compound  space group  system  functional  d_F–Al (2 nearest Al) [angstrom]  force constant k of the F–Al stretch (2 nearest Al atoms) [eV/Å²]  3rd to 4th shortest F–Al interatomic distance [angstrom]  F–Al bond-stretching force constant k (3rd–4th closest Al atoms) [eV/Å²]
alpha-aluminum oxide  R-3c, #167  F_{O}, q = +1  r²SCAN  1.93  1.5  2.18  -1.7